Simulation summary

Compound & Space group & System & Theory & Result \\
\hline
Pb3C2Ge & P3m1 & - & PET-MAD-S 1.6 (machine-learned potential) & lowest optical phonon frequency at Γ (imaginary shown as negative) 33.35 cm⁻¹ \\
ordered Si$_{0.5}$Ge$_{0.5}$ & P3m1, #156 & +3% biaxial strain in the (11-20) plane & GFN1-xTB (tight binding) & strain energy per atom 18.44 meV/atom; mean in-plane normal stress in the tension-positive convention 4.037 GPa \\